Calculated properties

compound	symmetry	system	method	remark	result
tetragonal LiLa2AuO2Te2	P-4m2	+0.75% (001) biaxial strain	MACE-MPA-0 (machine-learned potential)	-	strain-induced change in total energy 0.793 meV atom⁻¹; avg. in-plane stress (+ = tension) 0.773 GPa
rhombohedral SrAgIn2	R3m	-	r²SCAN	-	lattice constant a 4.765 Å; cell parameter along the c axis 17.51 Å; density ρ 6.150 g/cm3; mean nearest-neighbour (NN) spacing 2.968 Å
tetragonal HfZrGe2O8	I-4	-	PET-MAD-S 1.6 (machine-learned potential)	-	incompressibility 228 GPa
K2CdSnCl6	R-3	-	HISS+SOC	-	C33 30.87 GPa; C44 9.18 GPa; maximum zone-centre phonon frequency ω_max of the modelled cell 261.6 cm⁻¹; VRH Poisson's ratio 0.352; longitudinal wave velocity of the polycrystalline aggregate 3.686 km s⁻¹; isotropic aggregate V_S 1.762 km s⁻¹
cubic TiPdNiGa	F-43m	constrained to the TiPdNiAl lattice	r2SCAN+rVV10	-	DOS within ~0.2 eV of E_F 0.780 states/eV per atom; mean Fermi speed 3.185 10⁵ m/s; largest atomic spin magnetic moment 0.000 μ_B
trigonal NiIn2SnBi	P3m1	-	GGA-PBEsol	-	formation energy from the elements 0.01 eV/atom
tetragonal NiAu2Zn	P4/mmm	-	PET-OMAD-S (machine-learned potential)	-	C44 71.42 GPa; VRH Poisson's ratio 0.358; longitudinal wave velocity of the polycrystalline aggregate 3.878 km s⁻¹; isotropic aggregate V_S 1.823 km s⁻¹; Θ_D (elastic) 251.7 K
triclinic Ti3GeN4O2	P1	-	GGA-PBEsol	-	G_VRH 30.65 GPa; polycrystalline Young's modulus (Hill) 82.65 GPa; maximum zone-centre phonon frequency ω_max of the modelled cell 878.7 cm⁻¹; formation energy referenced to the Cmc21 phases of Ge2N2O and Ti2N2O 30.50 meV atom⁻¹; VRH Poisson's ratio 0.348; longitudinal wave velocity of the polycrystalline aggregate 6.420 km s⁻¹
monoclinic Hf2TiTe3H6	Cm	-	HISS+SOC	doubtful	calculated lowest direct band-gap energy E_dir 1.046 eV
tetragonal B2NP	I-42d	-	LDA	-	conduction-band effective mass 0.34 m_e
Ti2TaAl3	Cmmm	-	OFR2	-	calculated bandgap energy 0.00 eV
MgCu2O3	Pmmn	-	HSE	-	formation energy from the elements -1.16 eV/atom